Calculated properties

an isolated pair of neutral Zn and Nb atoms, lowest electronic state found, classical scattering by the repulsive part of the potential, Nb striking Zn at rest, by laboratory energy by scalar-relativistic r2SCAN (remark: not checked against measurements) → nuclear stopping cross section (at 242 eV) 482 eV Å², nuclear stopping cross section (at 726 eV) 891 eV Å², nuclear stopping cross section (at 2421 eV) 1650 eV Å², nuclear stopping cross section (at 7263 eV) 2660 eV Å²
amorphous In-Ga-Zn oxide (In:Ga:Zn = 3:1:1), O atom (bonded to 2 In, 1 Ga and 1 Zn; 3.29 Å from the defect) at an O vacancy (charge 0; the missing O was bonded to 2 In and 1 Zn; nearest metals In at 1.7 Å, Zn at 1.8 Å, In at 1.9 Å, In at 3.3 Å and Zn at 3.3 Å) by HSE06 on r2SCAN geometries (remark: such values missed their lab check; a learned potential made the glass; it may ionize in a larger cell; includes a lasting rearrangement of the glass) → quadrupole coupling C_Q of ¹⁷O -2.58 MHz
AlHI on Al/Ni-terminated NiAl(110) by rev-vdW-DF2 → net Bader charge on the adsorbate 0.45 e, work function change on adsorption (one adsorbate per 0.94 nm²) 0.16 eV, highest harmonic wavenumber of the adsorbate 1616 cm-1
amorphous SiO2 with 4.1 OH per nm², C atom (bonded to 3 H and Al; C-Al 2.01 Å) of intact adsorbed AlMe3, coverage 0.69 per nm² by HSE06 ΔSCF on r2SCAN+rVV10 geometries (remark: not checked against measurements; one small patch, and a learned potential made the glass; the surface is metastable, as it has a lower form; at best metastable, as a reacted form is lower) → core-level C 1s binding-energy shift (relative to C bonded to 3 H and Al in gaseous AlMe3) -0.80 eV
AlH(CH3)2 adsorbed on the Al-terminated Al3Ta(110) surface by rev-vdW-DF2 → zero-point energy change on adsorption 0.06 eV, net Bader charge on the adsorbate -0.86 e, work function change on adsorption (one adsorbate per 1.4 nm²) -0.07 eV, highest harmonic wavenumber of the adsorbate 2998 cm-1
the gas-phase dissociation MoS⁻ → Mo + S⁻ by ωB97M-V//ωB97X-D3(BJ) (remark: not checked against measurements) → dissociation energy at 0 K 3.07 eV
Si(100)-(2×1), with one H on each dimer atom, ordered monolayer of the alkene C13H26 (Si-H* + R-CH=CH2 → Si-CH2CH2R*, R = undecyl), 3.38 molecules per nm², 2 per cell by BEEF-vdW on rev-vdW-DF2 geometries (remark: not checked against measurements) → reaction energy per molecule (from the uncoated surface and the gas, negative if favourable) -1.72 eV
amorphous SiOCN with 11 at.% H (Si40O40N18C10H14 model), reaction Si-O + H2 → Si-H + H-O of one molecule with one Si-O bond, one typical site, d(Si–O) = 1.63 Å, ∠Si–O–Si = 126°, attacked Si coordination 2 O + 1 N + 1 C, leaving O coordination 2 Si by r2SCAN+rVV10 (remark: the glass is a bond-switching model) → zero-point correction to the energy of the molecule beside the bond before it reacts (relative to the free gas and the empty glass) 0.08 eV
COOH adsorbed on O-precovered Mo(110) with 6.2 O atoms per nm², supercell area of 1.12 nm² by RPBE//rev-vdW-DF2 (remark: the same calculation in rev-vdW-DF2 missed its lab check on clean surfaces) → formation energy (against H2O(g), CH4(g) and H2(g)) 1.81 eV, change in adsorption energy from the clean surface (positive if weaker) 0.27 eV
amorphous In-Ga-Zn oxide (In:Ga:Zn = 2:1:1), O atom (neighbours Zn at 1.86 Å (which has 3 O), In at 2.21 Å (6 O), In at 2.22 Å (5 O), In at 2.29 Å (5 O); 2.74 Å from the defect) at an O vacancy (charge +1; the missing O was bonded to 3 In and 1 Zn; nearest metals In at 2.0 Å, Zn at 2.1 Å, In at 2.3 Å, In at 2.3 Å and In at 3.7 Å) by LAK on r2SCAN geometries (remark: not checked against measurements; a learned potential made the glass; it may ionize in a larger cell; this form is never the stable one in HSE06) → isotropic ¹⁷O hyperfine coupling -80.0 MHz, principal ¹⁷O hyperfine value (smallest in size) -70.0 MHz, principal ¹⁷O hyperfine value (middle in size) -70.0 MHz, principal ¹⁷O hyperfine value (largest in size) -98.0 MHz
near-interface Si dangling bond backed by three C, SiO2 on 4H-SiC(11-20), 0.8 Å into the 4H-SiC from interface 2, total charge +1, reaction: Si-H + H in a bond of the channel → bare Si + H2 by r2SCAN + transition-state theory with a kT/h prefactor (remark: one path at one site in one model; an end point may not be fully relaxed; a higher saddle may be missing; more than one step, with one saddle converged; the same calculation in HSE06 missed its lab check) → log10 of the zero-point-corrected reverse rate per second (at 125 °C) -1.9, log10 of the zero-point-corrected reverse rate per second (at 400 °C) 4.4
intermediate structure of antiparallel bilayer HfS2 halfway between its AbC-AcB and AbC-BaC states, stacking order: bottom → top, anions: uppercase, doping: symmetric dual gate, carrier temperature: 300 K, geometry: fixed by DFT (LDA) (remark: not checked against measurements) → electronic free energy relative to AbC AcB stacking with 3×10¹³ holes per cm² 10.26 meV per unit cell, electronic free energy relative to AbC AcB stacking with 1×10¹³ holes per cm² 10.49 meV per unit cell, electronic free energy relative to AbC AcB stacking with 0.3×10¹³ holes per cm² 10.52 meV per unit cell, electronic free energy relative to AbC AcB stacking with no carriers 10.54 meV per unit cell, electronic free energy relative to AbC AcB stacking with 0.3×10¹³ electrons per cm² 10.57 meV per unit cell, electronic free energy relative to AbC AcB stacking with 1×10¹³ electrons per cm² 10.59 meV per unit cell
cleavage of chlorine from surface-bound SiClI3, with SiI3 and Cl both staying adsorbed, on tetragonal MoSi2(112) terminated by silicon by optB88-vdW//rev-vdW-DF2 (remark: the same calculation in rev-vdW-DF2 missed its lab check; the barrier may be far too high, as the path may not begin at the reactant's lowest pose; DFT didn't follow the whole path; an earlier saddle may be higher) → energy of the transition state relative to the gas-phase reactant -1.27 eV
VAl3 intermetallic [I4/mmm], (001) face, D022 structure, 16.5 Å slab, relaxed in the 1×1 cell, cut between atomic planes 2.06 Å apart, with Al outermost on one side and V and Al on the other, on the side cut with V and Al outermost, for the outermost Al atom by DFT (r2SCAN) (remark: r2SCAN probably overstates the clean faces' magnetism) → outward displacement from the bulk site 0.15 Å, lateral displacement from the bulk site 0.00 Å, Bader charge -0.08 e, shortest Al-V distance 2.656 Å, atomic magnetic moment 0.06 μB
orthorhombic Pca2_1 ZrO2 with La and Ga on 6.25% and 6.25% of the cation sites and compensating V_O on 3.12% of the O sites, fully relaxed, one Zr28La2Ga2O62 special quasirandom structure (SQS), single-domain, x_1 along the long axis and x_3 along P, with P referenced to fluorite by r2SCAN+rVV10 (remark: not checked against measurements; the polar phase is strongly distorted) → piezoelectric constant d33 0.7 pm/V, piezoelectric constant d31 17.4 pm/V, piezoelectric constant d32 -18.9 pm/V, piezoelectric constant d15 0.4 pm/V, piezoelectric constant d24 21.0 pm/V, piezoelectric constant d33,f of a clamped film (along c) -2.01 pm/V
amorphous InGaZnO4 of low density (5.53 g/cm³), Ga atom (bonded to 4 O; 3.67 Å from the defect) at interstitial H (charge +1; as a hydroxyl; nearest metals Zn at 2.4 Å, In at 2.6 Å, In at 2.7 Å, Ga at 2.9 Å and In at 3.4 Å) by DFT (r2SCAN) (remark: not checked against measurements; a learned potential made the glass; includes a lasting rearrangement of the glass; without the cell's charged background, about 0.2 eV higher per unit of positive charge; with the core hole its sign may differ) → initial-state Ga 1s binding-energy shift (relative to its element's mean in the defect-free film) 0.22 eV, initial-state Ga 1s binding-energy shift (relative to the same atom without the defect) 0.01 eV
CdMo6S8 [R-3], r2SCAN structure by DFT (PBEsol) → product ρλ of resistivity and mean free path (constant mean free path, along a) 33.6 ×10⁻¹⁶ Ω m², product ρλ of resistivity and mean free path (constant mean free path, along c) 27.7 ×10⁻¹⁶ Ω m², product ρλ of resistivity and mean free path (constant mean free path, from the conductivity's mean over directions) 31.4 ×10⁻¹⁶ Ω m²
rutile-structured TiO2 with Ti-site co-substitution of 1 Mg and 2 Ta per 16-f.u. supercell, most stable configuration found, cell and ions fully relaxed, Cm symmetry, ideal rutile axes (a ≤ b) by r2SCAN+rVV10 (remark: not checked against measurements; the rutile cell can't hold a distortion that may lower it) → lattice constant a 4.611 Å, lattice constant b 4.611 Å, lattice constant c 2.972 Å, volume per formula unit 31.59 Å³, largest deviation of a cell angle from 90° 0.1 degrees
clean (10-10)-oriented β-Si3N4 surface, etch step PF3(g) → F (on 1 Si) + PF2 (on 1 N), with the surface's N-Si and N-Si parted (PF3 breaking its P-F bond), cell area 1.32 nm² by r2SCAN+rVV10 → highest occupied level of the slab (before the step, relative to vacuum) -5.13 eV, lowest unoccupied level of the slab (before the step, relative to vacuum) -3.27 eV, change in the cell's outward dipole (with the products adsorbed, from the surface before the step) -0.03 e Å
SiHOC(CH3)(CHC(CH3)(O))* → SiOC(CH3)(CHC(CH3)(O))* + H* on Cu(111) by harmonic transition-state theory on r2SCAN+rVV10//rev-vdW-DF2 (remark: the same calculation in rev-vdW-DF2 missed its lab check on barriers) → log10 of the forward rate constant in s⁻¹ (200 °C) 8.0, log10 of the forward rate constant in s⁻¹ (300 °C) 9.0, log10 of the forward rate constant in s⁻¹ (400 °C) 9.6, log10 of the backward rate constant in s⁻¹ (300 °C, per site at unit coverages) 9.9
aqueous-phase scission of the silicon–oxygen bond in Si(OH)3-OSi(OH)3 (a molecular model for SiO2) by the H2F3⁻ ion, 3 added explicit waters, c(etchant) = 1 mol/L, along the associative path by r2SCAN-D4/SMD//B3LYP-D4 (remark: this method missed its lab check) → Gibbs energy barrier at 25 °C (largest rise from the reactants or any minimum reached first) 40.8 kJ/mol, log10 of the Eyring rate per bond in s⁻¹ (25 °C, 1 mol/L of etchant) 5.6
gaseous InMe3(py), name: trimethyl(pyridine)indium by ωB97X-D3(BJ) → zero-point energy 5.376 eV
gas-phase reaction ReO3(OiPr) → ReO3H + Me2CO by ωB97M-V//PBE0-D3(BJ) (remark: not checked against measurements) → activation enthalpy at 298 K (one step) 209.9 kJ/mol, Gibbs energy of activation at 298 K and 1 bar (one step) 214 kJ/mol, Gibbs energy of activation at 500 K and 1 bar (one step) 216 kJ/mol, Gibbs energy of activation at 700 K and 1 bar (one step) 217 kJ/mol
orthorhombic Pca2_1 Hf0.5Zr0.5O2 with La and Ge on 12.5% and 6.25% of the cation sites and compensating V_O on 3.12% of the O sites, fully relaxed, one Hf13Zr13La4Ge2O62 special quasirandom structure (SQS), single-domain, x_1 along the long axis and x_3 along P, with P referenced to fluorite by DFT (r2SCAN) (remark: not checked against measurements) → piezoelectric constant e33 -0.49 C/m², piezoelectric constant e31 -0.52 C/m², piezoelectric constant e32 -0.46 C/m², piezoelectric constant e15 0.29 C/m², piezoelectric constant e24 1.09 C/m²